DFT results

We ran one-shot HSE06 on r2SCAN+rVV10 orbitals and geometries on a Pbcn ZrO2 (010) slab in vacuum (6 cation layers) (indexed with a = 5.0 Å, b = 5.6 Å, c = 5.2 Å, coverage of 2 H2O per 26 Å² on each surface) (remark: not checked against measurements; the Pbcn crystal isn't quite a minimum; the bare film is only metastable; it may have no barrier to the lower form; sensitive to the arrangement of H; only metastable) and found that its ionization energy shift with respect to the bare film (referenced to the bulk band edge, average of both faces) is 1.13 eV.